{"compound": "diffusion of Zn along the fcc Rh Σ5 (310)[001] symmetric tilt GB", "method": "r2SCAN meta-GGA", "remark": "this method missed its lab check; may depend on the cell's width", "diffusion barrier of the Zn interstitial or interstitialcy along [1-30] [eV]": 0.86}